Compound & Space group & Theory & Result \\
\hline
TcKP & P4/nmm, No. 129 & r2SCAN+rVV10 & ε$_2$^inter(3 eV) 6.0; ε$_2$^inter(5 eV) 2.9 \\
La2Ga3 & Cmcm & r2SCAN & ΔE$_f$ -0.77 eV per atom \\
Bi$_4$Ba$_{10}$O$_3$ & I4/mmm, No. 139 & HSE06 & calculated energy gap 0.00 eV \\
stannite HgCu$_2$SiTe$_4$ & - & r2SCAN+rVV10 & mean Bader effective charge Q$_B$ of Cu 0.21 e; mean Bader effective charge Q$_B$ of Hg 0.15 e; mean Bader effective charge Q$_B$ of Si 0.79 e; mean Bader effective charge Q$_B$ of Te -0.34 e \\